We ran DFT (r2SCAN) on ilmenite-type lithium metaarsenate and found that its lattice constant a is 4.816 Å, its unit-cell edge length c is 14.12 Å, its mass density is 4.561 g/cm3, its nearest-neighbor distance averaged over all atoms is 1.858 Å and its As–neighbour distance averaged over the 6 closest atoms is 1.840 Å. Measurements on it find a = 4.808, c = 14.21 Å (trigonal). Measurements on LiAsO3 (C2/c) find a density of 3.66 g/cm³ (single crystal, pycnometry).
We ran DFT (r2SCAN) on barium ferroniobate (space group P4/mmm, No. 123) (remark: not the ground state) and found that its lattice constant a is 4.032 Å and its unit-cell edge length c is 8.270 Å.
When AlGa₂Sb₃ (space group P1, No. 1) is calculated with DFT-PBE, the lattice constant a is 4.401 Å, the unit-cell parameter b is 7.627 Å and the unit-cell edge length c is 11.63 Å.
When a P atom occupying a Te lattice site (site 1 of 3) in MoSeTe₃V (space group P3m1, No. 156) (on 1 of 12 sublattice sites) is calculated with r2SCAN+D3(BJ), the lattice constant a is 3.502 Å, the unit-cell edge length c is 13.39 Å, the average distance from the dopant site to its 3 nearest neighbors is 2.376 Å and the per-atom volume change ΔV/V0 is -2.066 %.
We ran DFT-PBE on yuanjiangite (AuSn) and found that its lattice constant a is 4.410 Å and its unit-cell edge length c is 5.644 Å. In the lab, it shows a = 4.323, c = 5.523 Å (NiAs (B8) type, powder, X-ray diffraction).
When NaTaO3 (space group R-3) is calculated with DFT (r2SCAN), the lattice constant a is 5.342 Å, the unit-cell edge length c is 15.56 Å, the mass density is 6.525 g/cm3, the nearest-neighbor distance averaged over all atoms is 2.006 Å and the Na–neighbour distance averaged over the 6 closest atoms is 2.404 Å. In experiments on NaTaO3 (perovskite type, Pnma), the density is 7.119 g/cm³ (X-ray cell volume).
We ran DFT-PBEsol on Ti2CN (space group R-3m) and found that its lattice constant a is 3.004 Å, its unit-cell edge length c is 14.74 Å, its mass density is 5.266 g/cm3, its nearest-neighbor distance averaged over all atoms is 2.123 Å and its shortest interatomic distance d_min is 2.122 Å.
We ran DFT-PBEsol on Sn on a lattice site in carbon (space group Ia3̄, No. 206) (on 1 of 32 sublattice sites) and found that its lattice constant a is 4.588 Å, its average distance from the dopant site to its 4 nearest neighbors is 1.961 Å and its per-atom volume change ΔV/V0 is 9.422 %.